Computed values

| compound | case | method | remark | intensity-weighted mean harmonic frequency [cm⁻¹] | harmonic wavenumber after deuteration (H → D) [cm⁻¹] |
|---|---|---|---|---|---|
| α-cristobalite SiO₂(101) with a single-silanol density of 4.9 nm⁻² | band of the rock of SiH3 bonded to O (2 modes per cell) at the reacting site after the step O-H* + SiH3(NiPr2) → O-SiH3* + HNiPr2, cell covering 1.6 square nanometres | r2SCAN+rVV10 | such values missed their lab check in r2SCAN+rVV10; the product may have lower forms; less sure, as it couples to atoms that were held | 745 | 560 |